Crystal & System & Functional & Remark & Bond length d(W-H) [Å] & Shortest W-O bond distance [Å] & max. W-O bond distance [Å] & Minimum W–W bond length [Å] & Longest W–W bond length [Å] \\
\hline
W(110)-(2×1)-O (θ = 1/2, 3-fold hollow sites) & surface W atom (bonded to H, 2 O and 10 W; 1.1 Å below the adsorbate-free surface's top heavy atom) beside the adsorbed product of the step NH3 → NH2* + H* (NH3 dissociates at a bond to H), coverage 0.88 × 10¹⁴ cm⁻² & r2SCAN+rVV10 & the product may have lower forms & 1.93 & 2.04 & 2.10 & 2.63 & 3.21 \\